First-principles data

Q: What does optB88-vdW//rev-vdW-DF2 give for AlFI<sub>2</sub>/NiAl(100) (Al-terminated) (remark: the same calculation in rev-vdW-DF2 missed its lab check on binding energies)?
A: The harmonic free energy of adsorption at 10 Pa and 200 °C is -1.71 eV, the harmonic free energy of adsorption at 10 Pa and 300 °C is -1.45 eV and the harmonic free energy of adsorption at 10 Pa and 400 °C is -1.19 eV.